{"compound": "Ga2HfF6", "space_group": "P42/mnm, No. 136", "method": "r2SCAN", "nearest-neighbour Hf–F distance [Å]": 1.99, "nearest-neighbour Ga–F distance [Å]": 2.27}
{"compound": "RbScS2", "space_group": "R-3m, No. 166", "method": "r2SCAN", "nearest-neighbour Sc–S distance [Å]": 2.62, "nearest-neighbour Rb–S distance [Å]": 3.27}